First-principles data

amorphous InGaZnO4 (a-InGaZnO4), O atom (neighbours Ga at 1.82 Å (which has 4 O), Ga at 1.84 Å (4 O), Zn at 2.05 Å (6 O); 2.88 Å from the defect) at an O vacancy (charge 0; the missing O was bonded to 2 Ga and 1 Zn; nearest metals Ga at 1.1 Å, Zn at 2.1 Å, Ga at 2.8 Å, Ga at 3.0 Å and Ga at 3.2 Å) by r²SCAN with a full core hole (remark: such values missed their lab check; a learned potential made the glass) → O K-edge absorption onset shift relative to the same atom without the defect -0.67 eV, change in oxygen K-edge X-ray absorption centroid energy from that of the same atom without the defect -0.52 eV
Rh_n cluster (n = 2) on silylated α-cristobalite SiO2(101) (OSiMe3 coverage 2.4 nm⁻², OH coverage 2.4 nm⁻²), lowest-energy isomer identified, without surface reaction by GGA-PBEsol (remark: the same calculation in r2SCAN+rVV10 missed its lab check; may include a change of the surface itself; an atom lies within the surface; rests on an intact structure that is metastable against reacting with the surface; a cluster changed between flat and heaped in this method; the flat form isn't level) → energy per atom relative to the bulk metal 3.48 eV, energy released per atom on forming the adsorbed cluster from free gas-phase atoms (positive if exothermic) 3.19 eV
gas-phase ion-pair formation e⁻ + Zr(OiPr)4 → Zr(OiPr)3⁺ + OiPr⁻ + e⁻ by r²SCAN-D4//ωB97X-D3(BJ) (remark: not checked against measurements) → thermochemical reaction threshold ΔE(0 K) 8.63 eV
gaseous 4-CF3C6H4NH2, name: 4-(trifluoromethyl)aniline by B2GP-PLYP-D3(BJ)//ωB97X-D3(BJ) → ionization energy without geometry relaxation 8.46 eV, IE_ad 8.17 eV